{"formula": "Ir", "sg": "Fm-3m", "case": "freestanding 0.41-nm-thick (110)-oriented thin film, [1-10] transport, 3 ML slab, 300 K", "xc": "PBEsol + non-self-consistent spin-orbit coupling on rescaled r2SCAN geometries", "remark": "not checked against measurements", "Sharvin conductance per unit width with EF shifted by -0.2 eV [G₀/nm]": 7.44, "Sharvin conductance per unit width with EF shifted by -0.1 eV [G₀/nm]": 7.19, "Sharvin conductance per unit width with EF shifted by +0.1 eV [G₀/nm]": 8.74, "Sharvin conductance per unit width with EF shifted by +0.2 eV [G₀/nm]": 10.4}